{"compound": "CaTiO3 perovskite", "system": "(001) film at +3% biaxial strain, space group Pmn21, pseudocubic axes a ≤ b", "method": "PBEsol", "remark": "not checked against measurements", "a [Å]": 3.918, "unit cell parameter b [Å]": 3.918, "c [Å]": 3.734, "cell volume per formula unit [Å^3]": 57.32, "average bond angle at anions shared by neighboring octahedra [degrees]": 153.3}
{"compound": "wurtzite AlN with In on 16.7% of the cation sites", "system": "(0001) film at +1% biaxial strain, one quasi-random Al40In8N48 cell", "method": "LDA", "remark": "not checked against measurements", "lattice constant a [Å]": 3.185, "lattice parameter c [Å]": 5.041}
{"compound": "ZrO2:Fe (Pca2₁, 18.8% cation-site substitution, 4.69% of O sites vacant for charge balance)", "system": "cell and ions relaxed to zero stress, single Zr26Fe6O61 SQS cell", "method": "r2SCAN", "remark": "not checked against measurements", "lattice constant a [Å]": 5.268, "b-axis lattice parameter [Å]": 5.038, "lattice parameter c [Å]": 5.084}
{"compound": "Gd–Ce co-doped polar o-phase Hf0.5Zr0.5O2 (Pca2_1) with Gd on 6.25% and Ce on 3.12% of cation sites, compensated by vacancies on 1.56% of O sites", "system": "cell and ions relaxed to zero stress, single Zr15Hf14Gd2CeO63 SQS cell", "method": "LDA", "remark": "not checked against measurements", "lattice constant a [Å]": 5.216, "b-axis lattice parameter [Å]": 5.031, "lattice parameter c [Å]": 5.059}
{"compound": "B-doped rocksalt Ga0.75Sc0.25N with 12.5% of the cation sites substituted", "system": "cell and ions relaxed to zero stress, single Ga30Sc12B6N48 SQS cell", "method": "r2SCAN", "remark": "not checked against measurements", "lattice constant a [Å]": 4.330}
{"compound": "anatase-structured TiO2", "system": "(100) film at +2% biaxial strain, space group Imma, the ideal anatase cell's axes", "method": "r2SCAN+rVV10", "remark": "not checked against measurements", "a [Å]": 3.713, "unit cell parameter b [Å]": 3.850, "c [Å]": 9.719, "cell volume per formula unit [Å^3]": 34.73}
{"compound": "rutile (100) TiO2/ZrO2 SL", "system": "stress-free P2 phase, 1/3 cation-plane repeat, a, b, c directions of ideal rutile", "method": "r2SCAN+rVV10", "remark": "not checked against measurements", "a [Å]": 4.783, "unit cell parameter b [Å]": 4.779, "c [Å]": 3.220, "cell volume per formula unit [Å^3]": 36.80, "largest deviation of α, β or γ from 90° [degrees]": 1.0}
{"compound": "vacancy-compensated layered hexagonal Al0.67Sc0.33N (buckling fixed at zero, 6.25 cation% Mg, 2.08% of N sites vacant)", "system": "cell and ions relaxed to zero stress, single Al29Sc16Mg3N47 SQS cell", "method": "LDA", "remark": "not checked against measurements", "lattice constant a [Å]": 3.432, "lattice parameter c [Å]": 4.230}